At the r²SCAN level, an O atom (bonded to 3 Ga; 3.14 Å from the defect) at interstitial H (charge +1; as a hydroxyl; nearest metals Ga at 2.5 Å, Zn at 2.5 Å, Zn at 2.5 Å, Zn at 2.6 Å and Ga at 3.0 Å) in amorphous form of InGaZnO₄ (remark: such values missed their lab check; a learned potential made the glass) shows a ¹⁷O C_Q of 5.66 MHz and a quadrupole asymmetry parameter η of 0.36.